Q: What does GGA-PBEsol give for B32 sodium thallide?
A: The N(E) within ~0.2 eV of E_F is 0.335 states/eV per atom and the Fermi-surface average of v_F is 7.015 10⁵ m/s.

Task: estimate the rev-vdW-DF2 result for Ti2CTeSe [Cmcm].
Answer: theoretical band gap E_g 0.0 eV